DFT (PBE) run on hcp Hf, (10-10) plane strained biaxially by +1.5%, remaining dimensions unchanged finished: minimum optical phonon frequency ω_min at the Γ point (imaginary modes negative) = 82.75 cm-1
HSE06@PBE run on Zn2MgBr6 in P-3m1 finished: computed lowest direct band-gap energy E_dir = 3.609 eV
CHGNet 0.3.0 (machine-learned potential) run on hexagonal Br3CdCs, +1.8% shear, axes [11-20] and [1-100] finished: strain energy per atom = 0.124 meV per atom, shear stress τ = 0.061 GPa
PW91 run on BiCl3, sheet finished: valence band maximum below the vacuum level = 7.8 eV
DFT (PBEsol) run on rhombohedral Co3GeRuSi3 in R3, (0001) plane strained biaxially by +1.5%, remaining dimensions unchanged finished: mean NN distance = 2.338 Å, shortest Si–X distance (X in the first shell) = 2.324 Å, longest center-to-vertex distance in the Si coordination polyhedron = 2.907 Å
DFT (PBEsol) run on rhombohedral Ga2InO6Sc in R3, +1.5% (0001) biaxial strain finished: computed lowest direct band-gap energy E_dir = 2.783 eV
rev-vdW-DF2 run on trigonal HfS3SeW in P3m1 finished: mass per unit volume = 7.333 g cm⁻³, mean NN distance = 2.504 Å, lattice parameter a = 3.458 Å, cell parameter along the c axis = 11.75 Å, mean distance d_avg of the 6 nearest atoms from the W site = 2.462 Å
PBEsol+D3 run on ilmenite CdO3Sn in R-3, -0.5% (0001) biaxial strain finished: volume per atom = 13 Å³/atom
DFT (PBEsol) run on GaAl2Sb3 in I-4m2 finished: computed lowest direct band-gap energy E_dir = 0.681 eV
DFT (PBE) run on monoclinic Ni2PdSi4Zr in Pm, +4.5% (001) biaxial strain finished: computed bandgap energy = 0.0 eV
DFT (PBEsol) run on HfS2Se2Ti, nanosheet (remark: doubtful) finished: density of states within about 0.2 eV of the Fermi energy = 0.125 states/eV per atom
PBE+D3(BJ) run on monoclinic Cd2HgMgTe4 in Cm finished: electron effective mass = 0.07 m₀
SevenNet-0 (machine-learned potential) run on CdIn2 in Fm-3m finished: incompressibility = 39 GPa
r2SCAN meta-GGA run on orthorhombic HfN3Zr2 in Immm, +2% (100) biaxial strain finished: longest center-to-vertex distance in the N coordination polyhedron = 2.328 Å, perpendicular strain ε_⊥ along the (100) normal = -1.324 %
DFT (PBE) run on HgSbSe2S, sheet finished: E_vac − E_CBM = 5.0 eV
LAK run on orthorhombic HfO6Pb2Ti in Imm2 finished: volume per atom = 14 Å³/atom